DFT results

Formula, Space group, Case, Theory, Remark, Result
HfO2, Pca21, "Mg on Hf's site next to Y on Hf's site, in its lowest form at each charge", r²SCAN, not checked against measurements, "lowest principal elastic dipole moment at charge -1 and EF = Ev (positive sign: defect expands the lattice) -0.6 eV; intermediate principal value of the elastic dipole tensor (positive = expansive) for charge state -1, Fermi level at the VBM 14.7 eV; highest principal component of the elastic dipole tensor, P_max (charge state -1, Fermi level at the valence band maximum, positive for expansion of the host) 17.8 eV"
low quartz (silicon dioxide), -, "Ga–H defect pair (Ga_{Si}–H_{i}), in its lowest form at each charge", DD-r²SCAN, the supercell may bias an open shell's anisotropy; not checked against measurements, "lowest principal elastic dipole moment at charge +1 and EF = Ev (positive sign: defect expands the lattice) -1.9 eV; intermediate principal value of the elastic dipole tensor (positive = expansive) for charge state +1, Fermi level at the VBM 2.8 eV; highest principal component of the elastic dipole tensor, P_max (charge state +1, Fermi level at the valence band maximum, positive for expansion of the host) 4.5 eV"